According to r2SCAN+rVV10, one CO2 molecule in amorphous SiO2 (at one cell's bottleneck, in a ring of 9 Si and 9 O atoms, centred 2.4 Å from the nearest atom of the undisturbed glass, closest contact C to O 2.53 Å, at the transition state) (remark: a learned potential made the glass) has a 7th highest harmonic frequency of the guest (host atoms fixed) of 80 cm^-1 and a 8th highest harmonic frequency of the guest (host atoms fixed) of 60 cm^-1.